Calculated properties

amorphous InGaZnO<sub>4</sub>, O atom (bonded to 3 In; 1.56 Å from the defect) at an O vacancy holding two H (charge +2; as one H on metal and a hydroxyl; the missing O was bonded to 1 In, 1 Ga and 1 Zn; nearest metals Zn at 1.9 Å, Ga at 2.0 Å, In at 2.5 Å, Ga at 2.7 Å and Ga at 3.1 Å) by LAK on r2SCAN geometries (remark: such values missed their lab check; a learned potential made the glass; the sign means little, as η is near 1) -> ¹⁷O quadrupolar coupling constant C_Q -1.37 MHz